Pt$_{4}$SeS$_{7}$, point defect Br$_{\mathrm{S}}$ (site 1 of 3) in a sheet, 1-in-21 replacement | DFT (PBE) | lattice parameter a 7.199 angstrom | thickness t measured between outermost atomic centres 3.152 angstrom | mean distance between the dopant and its 3 nearest neighbours 2.715 angstrom | relative change in area per atom 0.374 %
MoS2, sheet | HSE06 hybrid DFT | calculated maximum gap around the Fermi energy 2.245 eV | calculated gap between the highest occupied and lowest unoccupied levels 2.245 eV
Sr$_{3}$As$_{4}$ [Fdd2], (010) slab, d$_{slab}$ = 13.3 Å | WC | E$_{vac}$ − E$_{CBM}$ 2.71 eV
MgV$_{2}$O$_{6}$ [C2/m], (010) slab, d$_{slab}$ = 3.5 Å | DFT (PBEsol) | surface energy 0.38 J/m²
GaSnTe2 [P4/mmm], (110) surface, 9.1 Å film | rev-vdW-DF2 | workfunction 4.87 eV
WMo3Te8 [Imm2], neutral Te vacancy (site 3 of 4), 24-atom cell | rev-vdW-DF2 | calculated gap between the highest occupied and lowest unoccupied levels 0.140 eV
ZnSiN$_{2}$ [R3m], point defect Bi$_{\mathrm{Zn}}$, 1-in-7 replacement | rVV10 (remark: doubtful: it includes the strain energy of another functional's geometry) | ΔE$_{sub}$ 4.17 eV
HfSiC2 [R3m] | PBEsol0 | calculated maximum gap around the Fermi energy 2.714 eV | calculated gap between the highest occupied and lowest unoccupied levels 2.714 eV